Simulation summary

Calculations on ordered TiSbTe₀.₅Se₀.₅ (#44) (at a pressure of 1 GPa) with PBEsol yield a density of electronic states g(E) within roughly 0.2 eV on either side of the Fermi level of 0.191 states/eV per atom. Calculations on CuF₆Gd (#166) with SevenNet-0 (machine-learned potential) yield a C11 of -189.4 GPa, a C12 of 385.7 GPa, a C13 of 89.34 GPa, a C33 of 201.5 GPa and a C44 of -40.70 GPa. Calculations on Mo₇Ni (#229) with LDA yield a density of electronic states g(E) within roughly 0.2 eV on either side of the Fermi level of 0.895 states/eV per atom. With TASK, we obtain for C₁₄H₈Se₂ (#14) (under biaxial strain of +2% in the (100) plane, other dimensions fixed) a me* of 2.57 m0.